DFT results

1. Eu2O2(SO4) (C2/c, No. 15): PBE cell length a 13.806 angstrom, unit cell dimension b 4.256 angstrom, c lattice constant 8.276 angstrom, unit cell parameter beta 107.88 degrees